Simulation summary

crystal  symmetry  functional  absorption of a small sphere in water (400 to 700 nm) [μm²/μm³]  absorption of a small sphere in water (700 to 1350 nm) [μm²/μm³]
Ga₂Zr₂La  I4/mmm  r2SCAN  17  8.3
TiSe₂  R3̄m  r2SCAN+rVV10  16  3.5
AuCu3-type YSn3  Pm-3m  r2SCAN  11  2.6
Ni₂Hf₄AsP  Pm  r2SCAN  14  6.9